DFT results

Compound, Case, Method, Remark, Result
reaction Me-amd* + O* → CH3NC(CH3)NCH2* + OH* on Ru(10-11), "Me-amd: N,N'-dimethylacetamidinate", harmonic transition-state theory on r2SCAN+rVV10//rev-vdW-DF2, the same calculation in rev-vdW-DF2 missed its lab check on barriers, "log10 k_fwd (s⁻¹ per site, unit coverages) at 200 °C -1.6; log10 k_fwd (s⁻¹ per site, unit coverages) at 300 °C 1.0; log10 k_fwd (s⁻¹ per site, unit coverages) at 400 °C 2.8; log10 of the backward rate constant in site⁻¹ s⁻¹ at 300 °C and unit coverages 1.4"
surface reaction Mo(CH2CHCHCH2)(CH2CHCCH2)_ads → Mo(CH2CHCHCH2)_ads + CH2CHCCH2_ads over Mo(110), -, harmonic transition-state theory on r2SCAN+rVV10//rev-vdW-DF2, "the same calculation in rev-vdW-DF2 missed its lab check on barriers; the barrier may be far too high, as the path may not begin at the reactant's lowest pose", log10(k_f/s⁻¹) at 200 °C -0.1; log10(k_f/s⁻¹) at 300 °C 2.4; log10(k_f/s⁻¹) at 400 °C 4.2; log10 of the backward rate constant in site⁻¹ s⁻¹ at 300 °C and unit coverages -1.2